Calculated properties

Crystal	Space group	System	Functional	Result
(0 0 1)-oriented tetragonal ZrNb$_{10}$N surface	P4/nmm	-	r2SCAN	surface energy 1.79 J/m²
orthorhombic HgNpO$_{4}$	Immm	-	r2SCAN+U	density 7.57 g/cm³
orthorhombic Tl$_{2}$Cd$_{3}$Te$_{4}$	Ibam	-	r2SCAN	volume 35.0 Å³ per atom
NiAs-type MgTe	P63/mmc	(11-24) surface	r2SCAN+rVV10	ionization potential 5.28 eV